Computed values

a shorted capacitor of wurtzite ZnO (0001) between Ta-ended TaC(111) electrodes, 8 cation planes thick, rock-salt TaC strained to fit the film, single domain, at the interface that the polarization points toward / r2SCAN+rVV10 (remark: not checked against measurements; an interface reacted; the film reconstructed here) / interlayer spacing between the last cation layer of the film and the first electrode layer 3.18 Å / corrugation of the electrode plane nearest the film 0.00 Å / Bader charge per unit area of the electrode half nearer the interface 11.65 e/nm² / mean Bader charge q_Bader of the film's outermost O -1.34 e / maximum O–cation rumpling at the film's termination (positive for O outward) 2.00 Å
clean (110) surface of molybdenum, C atom (bonded to H and 2 C, and to 2 Mo of the surface) of intact adsorbed Mo(C6H6)2, at a coverage of 0.89/nm² / RPBE ΔSCF on r2SCAN+rVV10 geometries (remark: not checked against measurements; partly dissociated, with a bond stretched by over 18%) / core-level C 1s binding-energy shift (relative to C bonded to H, 2 C and Mo in gaseous Mo(C6H6)2, after adding the adsorbate-free surface's work function) -0.89 eV
amorphous indium gallium zinc oxide with an atomic ratio of In:Ga:Zn = 5:1:6, H atom (of a hydroxyl; nearest O at 1.032 and 1.50 Å; its O has In at 2.18 Å (which has 5 O), In at 2.26 Å (6 O), In at 2.26 Å (6 O)) at interstitial H (charge +1; as a hydroxyl; nearest metals In at 2.4 Å, Zn at 2.5 Å, In at 2.6 Å, In at 2.7 Å and In at 3.0 Å) / HSE06 on r2SCAN geometries (remark: such values missed their lab check, which had only other elements; a learned potential made the glass) / quadrupolar coupling C_Q(²H) 0.128 MHz / ηQ 0.14
amorphous In-Ga-Zn oxide (In:Ga:Zn = 1:1:4), Zn atom (bonded to 4 O; 2.49 Å from the defect) at an O vacancy holding two H (charge +2; as one H on metal and a hydroxyl; the missing O was bonded to 2 In and 2 Zn; nearest metals In at 1.9 Å, Zn at 2.1 Å, Zn at 2.2 Å, Ga at 3.1 Å and In at 3.2 Å) / r2SCAN meta-GGA (remark: such values missed their lab check; a learned potential made the glass) / C_Q(⁶⁷Zn) 18.9 MHz / ηQ 0.59
O vacancy decorated with 2 F atoms near the amorphous ZrO2/amorphous SiO2 interface, within non-crystalline ZrO2, 0.3 Å from interface no. 1 / r2SCAN meta-GGA (remark: one site in one model; a lower structure may be missing; not checked against measurements) / E_bind(2 F) referenced to free atoms, positive for binding, at EF = EV of a-ZrO2 6.39 eV / total binding energy with respect to 2 isolated F atoms (positive = stable), Fermi level at the middle of the a-ZrO2 band gap 10.38 eV
amorphous In-Ga-Zn oxide (In:Ga:Zn = 2:1:1), H atom (neighbours Ga at 1.57 Å (which has 3 O), Ga at 2.02 Å (4 O); nearest O at 2.52 and 2.52 Å) at an O vacancy holding one H (charge -1; as H on metal; the missing O was bonded to 1 In and 2 Ga; nearest metals Ga at 1.9 Å, Ga at 2.0 Å, In at 2.3 Å, In at 3.0 Å and Zn at 3.5 Å) / HSE06 on r2SCAN geometries (remark: such values missed their lab check, which had only other elements; a learned potential made the glass; it may ionize in a larger cell; metals trap two of the electrons, and in HSE06 such forms are almost never as stable as charge +1) / quadrupolar coupling C_Q(²H) 0.087 MHz / ηQ 0.12
heavily doped CdTe (F-43m) with 1.56% substitution of Cd by Li ([Li] = 2.3×10²⁰ cm⁻³), periodic doping with neutral atoms, cell held at the pristine r2SCAN+rVV10 size and shape / r2SCAN meta-GGA (remark: the same calculation in HSE06 missed its lab check) / effect of spin-orbit interaction on the optical effective mass m*_opt (pure host, rigid bands, equal hole count) 2 %
reaction Ni(CH2CHCH2)Cp(g) + 16 N2O(g) → Ni(s) + 8 CO2(g) + 5 H2(g) + 16 N2(g) / ωB97M-V with measured sublimation enthalpies (remark: this method missed its lab check) / ΔH_298K for the reaction -49.71 eV